When rocksalt MgO with 2 Mg replaced by Ba in a supercell of 16 formula units (one quasi-random cell, stress-free, space group Fmm2, pseudocubic axes a ≤ b ≤ c) is calculated with GGA-PBEsol (remark: the same calculation in r2SCAN+rVV10 missed its lab check; the rock-salt cell is partly reconstructed), the frequency of the soft mode polarized along a is 332 cm-1, the frequency of the soft mode polarized along b is 276 cm-1, the soft-mode frequency (E ∥ c) is 276 cm-1, the soft-mode share of the a-axis lattice permittivity is 0.15, the fraction of the b-axis ionic permittivity due to the soft mode is 0.10 and the relative contribution of the soft mode to the lattice dielectric constant along c is 0.10.
We ran GGA-PBEsol on an anatase-phase TiO2/ZrO2 superlattice with (001) interfaces (1 and 1 cation planes in turn, stress-free, space group C2, the ideal anatase cell's axes a ≤ b) (remark: the same calculation in r2SCAN+rVV10 missed its lab check; the cell is polar, so this may be a frozen ferroelectric's response) and found that its frequency of the soft mode polarized along a is 112 cm-1, its frequency of the soft mode polarized along b is 112 cm-1, its soft-mode frequency (E ∥ c) is 112 cm-1, its soft-mode share of the a-axis lattice permittivity is 0.46, its fraction of the b-axis ionic permittivity due to the soft mode is 0.46 and its relative contribution of the soft mode to the lattice dielectric constant along c is 0.42.
When the perovskite compound BaSnO3 ((001) film at +3% biaxial strain, space group Fmmm, pseudocubic axes a ≤ b) is calculated with DFT-LDA (remark: the same calculation in r2SCAN+rVV10 missed its lab check; its symmetry isn't settled; r2SCAN+rVV10 missed a lab check of how strain shifts anatase's soft mode), the frequency of the soft mode polarized along a is 125 cm-1, the frequency of the soft mode polarized along b is 120 cm-1 and the soft-mode frequency (E ∥ c) is 119 cm-1.
We ran GGA-PBEsol on perovskite BaTiO3 with 1 N for O and 1 F for O in 8 formula units (lowest arrangement found, stress-free, space group Cm, pseudocubic axes a ≤ b ≤ c) (remark: the same calculation in r2SCAN+rVV10 missed its lab check; the cell is polar, so this may be a frozen ferroelectric's response) and found that its frequency of the soft mode polarized along a is 93 cm-1, its frequency of the soft mode polarized along b is 93 cm-1, its soft-mode frequency (E ∥ c) is 156 cm-1, its soft-mode share of the a-axis lattice permittivity is 0.17, its fraction of the b-axis ionic permittivity due to the soft mode is 0.17 and its relative contribution of the soft mode to the lattice dielectric constant along c is 0.11.